1. Zr6HfC2N5 (Imm2, no. 44), oxygen substitutional on carbon (OC) (next to 2 Hf and 4 Zr), substituted fraction x = 1/4: SevenNet-l3i5 (machine-learned potential) substitution energy -2.98 eV
2. post-perovskite MgGeO3 (Cmcm), Co substituting for Ge, 1 in 6: DFT-r2SCAN (remark: doubtful: the cell isn't fully relaxed) substitution energy 2.18 eV
3. AgHg2InTe4 (I-42m), Sb substituting for Te, 1 in 16: DFT-r2SCAN substitution energy 1.00 eV
4. Ti8C5 (R-3m), Pt substituting for Ti (3-fold site), 1 in 16: r²SCAN+SOC substitution energy 1.16 eV
5. L10 VIr (P4/mmm), Zn substituting for Ir, 1 in 16: DFT-HSE06 (remark: doubtful: the cells may differ in a second way, such as a distortion that only some of them made, so their differences needn't come from the stated change) substitution energy 0.28 eV
6. In2SnS (I-42d), Ge substituting for Sn, 1 in 8: DFT-HSE06 (remark: doubtful: it includes the strain energy of another functional's geometry) substitution energy -0.06 eV
7. Sc7Cl12 (R-3, no. 148), aluminum substitutional on scandium (AlSc) (6-fold site), substituted fraction x = 1/14: optPBE-vdW (remark: doubtful: it includes the strain energy of another functional's geometry) substitution energy 3.01 eV
8. BaSr3Zn2 (P4mm), K substituting for Sr (13-fold site), 1 in 12: PET-OMat-S (machine-learned potential) substitution energy 0.65 eV
9. hexagonal diamond silicon (P63/mmc, no. 194), substitutional tellurium dopant (TeSi), substituted fraction x = 1/72: SevenNet-0 (machine-learned potential) substitution energy 0.12 eV
10. BiSc8Sb5 (I-4, no. 82), lead substitutional on antimony (PbSb) (site 1 of 2), substituted fraction x = 1/10: DFT-PBEsol substitution energy 1.06 eV
11. LiCl2 (P-1, no. 2), magnesium substitutional on lithium (MgLi), substituted fraction x = 1/8: SOGGA (remark: doubtful: it includes the strain energy of another functional's geometry) substitution energy -0.46 eV
12. YK3Cl6 (R-3, no. 148), fluorine substitutional on chlorine (FCl), substituted fraction x = 1/18: DFT (LDA) (remark: doubtful: it includes the strain energy of another functional's geometry) substitution energy -2.04 eV
13. wurtz-stannite copper zinc silicon sulfide, antimony substitutional on silicon (SbSi), substituted fraction x = 1/4: BEEF-vdW (remark: doubtful: it includes the strain energy of another functional's geometry) substitution energy 2.33 eV
14. cadmium telluride, tungsten substitutional on cadmium (WCd), substituted fraction x = 1/16: DFT-HSE06 (remark: doubtful: it includes the strain energy of another functional's geometry) substitution energy 5.37 eV
15. TiIrCo4 (F-43m), Rh substituting for Co, 1 in 16: DFT-r2SCAN (remark: doubtful) substitution energy 0.33 eV
16. HfSe3 (P21/m), Rh substituting for Hf, 1 in 8: TM (remark: doubtful: it includes the strain energy of another functional's geometry) substitution energy 4.54 eV